Computed values

According to HSE, an Al atom (bonded to 4 O at 1.76 to 1.86 Å and 1 F at 1.91 Å; bonded to the added F; 0.2 Å into the amorphous InGaZnO4 from the interface) at an O vacancy with added F (charge +1; 0.7 Å into the amorphous Al2O3 from the interface) in a stack of non-crystalline Al₂O₃ layer over a non-crystalline InGaZnO₄ underlayer (remark: one small model of the interface; includes a wider rearrangement of the stack) has an IAO partial charge on Al in the ground state of 1.30 e.